Computed values

Formula & Space group & System & Theory & Remark & Result \\
\hline
aqueous-phase reaction SiH$_{3}$-SiH$_{3}$ + NH$_{2}$O⁻ (Si–Si cleavage, Si cluster model) & - & 1 M etchant, 3 more waters treated explicitly, associative channel & LC-ωPBE-D3(BJ)/SMD//B3LYP-D4 & this method missed its lab check & effective activation Gibbs energy at 25 °C (maximum rise above the lowest preceding minimum, reactants included) 60.6 kJ mol⁻¹; log10 of the pseudo-first-order Eyring rate constant per bond in s⁻¹ at 25 °C and 1 mol/L etchant 2.2 \\
tetragonal (P42/nmc) Hf$_{0.5}$Zr$_{0.5}$O$_{2}$:Gd,F with Gd at a cation-site fraction of 12.5% and F at an anion-site fraction of 6.25% & - & 0 GPa, Hf$_{14}$Zr$_{14}$Gd$_{4}$O$_{60}$F$_{4}$ quasirandom supercell, single configuration & HSE06 on r²SCAN+rVV10 geometries & not checked against measurements; 4f levels left out & theoretical band gap E$_{g}$ (counting any defect levels) 5.73 eV \\
ZnTe (F-43m) with Br replacing 1.56% of the Te atoms (2.8×10²⁰ cm⁻³) & - & ordered neutral dopants, r2SCAN+rVV10 lattice parameters of the pristine host, spin-orbit coupling neglected & TASK on r²SCAN geometries & not checked against measurements & E$_{F}$ relative to the CB edge (undoped host, rigid bands, equal number of added electrons) 0.389 eV; DOS at the Fermi level in the rigid-band approximation (undoped host, same electron density) 2.8e+21 per eV per cm³ \\
fluorine-passivated Si(100)-2×1 surface with a single F on every dimer atom & - & C atom (in C9H17N2Zr; bonded to H, 2 C and Zr; one of 5 alike) of reacted ZrCp(NMe2)3 (split into C9H17FN2Zr (with F from the slab, on F) and C2H6N (on Si)), adsorption density 0.85 nm⁻² & r²SCAN ΔSCF on r²SCAN+rVV10 geometries & its lab check passed, but had no case like this; other products may be lower & E$_{B}$(C 1s) (adsorbate-free surface E$_{vac}$ = 0, calibrated to one experimental line) 290.18 eV \\
an extra P atom in amorphous Ru37Ta37N26 & - & relaxed from the largest voids, mean over sites & DFT (r2SCAN) & a learned potential made the glass & q$_{Bader}$(P) at the lowest-barrier saddle point -0.67 e; volume of the Bader basin of P at the easiest hop's saddle 16.4 Å³; magnetic moment on P at the transition state for the lowest-energy-barrier hop 0 Bohr magnetons; P nearest-neighbor distance in the transition state of the easiest hop 2.19 Å \\
reaction Zr(CH3CH(CH2)CH3)Cp2Cl* → ZrCp2Cl* + CH3CH(CH2)CH3* on Al-terminated D023-ZrAl3(110) & - & - & RPBE//rev-vdW-DF2 & the saddle is mainly another motion than the bond's breaking & forward activation barrier from the adsorbed reactant 0.81 eV \\
wz-GaN alloyed with As at an anion fraction of 4.17% & - & no applied stress or strain, modeled with a Ga$_{48}$N$_{46}$As$_{2}$ cell & hybrid DFT (HSE06) & not checked against measurements & ε$_{11}$^S (static, ⊥ c) 9.69; static dielectric constant along c at fixed strain 11.04 \\
gallium zinc oxide (amorphous, 1 Ga per 1 Zn) & - & Ga atom (neighbours O at 1.84, 1.84 and 1.86 Å; H at 1.61 Å; nearest metal Zn at 2.85 Å; 1.52 Å from the defect) at an O vacancy holding one H (charge +1; as H on metal; the missing O was bonded to 2 Ga and 1 Zn; nearest metals Ga at 1.5 Å, Ga at 2.1 Å, Zn at 2.3 Å, Ga at 3.3 Å and Ga at 3.4 Å) & r²SCAN ΔSCF & not checked against measurements; a learned potential made the glass; without the cell's charged background, about 0.2 eV higher per unit of positive charge & Ga 2p chemical shift in binding energy, referenced to the average of all Ga sites in the defect-free film 0.11 eV \\
low-density amorphous InGaZnO$_{4}$ (4.75 g/cm³) & - & In atom (neighbours O at 2.14, 2.14, 2.17, 2.22, 2.24 and 2.32 Å; nearest metal Zn at 3.09 Å; 4.32 Å from the defect) at an O vacancy holding one H (charge 0; as H on metal; the missing O was bonded to 3 In; nearest metals In at 2.3 Å, In at 2.3 Å, In at 3.0 Å, Zn at 3.2 Å and Ga at 3.2 Å) & LAK on r²SCAN geometries & a learned potential made the glass; this form is never the stable one in HSE06 & site-projected s spin magnetisation (PAW sphere) 0.001 electrons; on-site p spin magnetisation within the PAW radius 0.000 electrons; d-projected spin population within the atomic PAW sphere 0.000 electrons \\
α-cristobalite SiO$_{2}$(101) slab bearing 4.9 single silanols (≡Si-OH) per square nanometer of surface & - & band of the wag of CH2 bonded to two C (mixed with the wag of CH2 bonded to C and N; bend of OH bonded to Si; the higher in wavenumber of 2 such; one mode per cell) at the reacting site after the step O-H* + SiMe3(NC4H8) → O-SiMe2(NC4H8)* + CH4, 1.6 nm² surface cell & rev-vdW-DF2 & such values missed their lab check in r2SCAN+rVV10; the product may have lower forms & ν̃_harm 1279 1/cm \\
cubic Y2O3 & Ia-3 & Ca on Y's site next to F on O's site, in its lowest form at each charge & DFT (r2SCAN) & not checked against measurements & relaxation volume for q = -1, E$_{F}$ at the VBM 4.9 Å³; relaxation volume of the defect with charge -1, electron chemical potential at the CBM 0.5 Å³ \\
MoSi2 & I4/mmm & Mn on Si's site & PBEsol on r²SCAN geometries & not checked against measurements; may not be converged with the cell's size & solution energy of Mn relative to bulk Mn and bulk Si 2.08 eV \\
O$_{3}$* dissociation to O$_{2}$* and O* on the Rh(211) surface at a Cp precoverage of 1.7 nm⁻² & - & supercell area of 1.78 nm² & harmonic transition-state theory on optB88-vdW//rev-vdW-DF2 & the same calculation in rev-vdW-DF2 missed its lab check on clean surfaces' barriers; the search may have missed a lower arrangement of the layer; no saddle was found on the path & log10 of the reactive uptake coefficient at 300 °C, excluding site blocking by the layer 0.0 \\
polar orthorhombic (Pca21) Hf$_{0.5}$Zr$_{0.5}$O$_{2}$ with La on 12.5% of the cation sites and W on 6.25% of the cation sites & - & stress-free, one Hf$_{13}$Zr$_{13}$La$_{4}$W$_{2}$O$_{64}$ SQS, homogeneous ferroelectric reversal, oxygen shifting across the cation planes via the Pbcm phase & r²SCAN+rVV10 & - & transition-state cell volume normalised by the number of cation sites 34.30 Å³; theoretical band gap E$_{g}$ (at the transition state) 2.49 eV \\
Pt(111)/w-AlN(0001)/Pt(111) capacitor in short circuit & - & 8 cation planes thick, fcc Pt strained to fit the film, single domain, with 1/3 F added for each outermost cation at its top interface, polarized toward the top interface & TASK on r²SCAN+rVV10 geometries & the same calculation in HSE06 missed its lab check; an electrode reconstructed & electron barrier height for polarization directed away from the interface 4.35 eV; E$_{C}$ − E$_{F}$ at the interface that the polarisation points towards 3.71 eV; hole SBH at the interface on the tail side of the polarization vector 1.64 eV; hole Schottky barrier height with polarization pointing toward the interface 2.28 eV \\
gas-phase abstraction Ru(cod)(CO)3 + OH → Ru(cyclo[CH2CH2CHCHCH2CHCHCH])(CO)3 + H2O & - & cod: 1,5-cyclooctadiene & ωB97X-D3(BJ) & - & C–H bond distance (reacting bond, first reactant) 1.10 Å; MBO(C–H) for the reacting bond in the first reactant 0.94; Hirshfeld charge q_Ru in reactant 1 0.27 e; Hirshfeld charge of the reaction-site C atom in the first reactant -0.07 e \\